| formula | method | areal strain energy of the magnetic and capping films [J m-2] |
|---|---|---|
| Ir/Ni2/Co2/Ir1/Au1 multilayer under −1% strain | GGA-PBEsol | 2.49 |
| Ru/Co3/Ru1/Ag1 at +0.5% strain | GGA-PBEsol | 2.04 |
| Pd/Co3/Re2 (ε = −1.5%) | GGA-PBEsol | 1.90 |
| Ru/Co2/Rh1 (ε = +0.5%) | GGA-PBEsol | 1.23 |
| Ir(substrate)/Co3/Cu1/Ag1 strained by +0.5% | GGA-PBEsol | 2.41 |
| Rh(substrate)/Ni2/Co1/Re1 strained by −0.5% | GGA-PBEsol | 1.56 |
| Pt(substrate)/Co3/Ru1/Ag1 strained by −2% | GGA-PBEsol | 2.11 |
| Pt(substrate)/Co3/Pd1/Cu1 strained by −2% | GGA-PBEsol | 2.14 |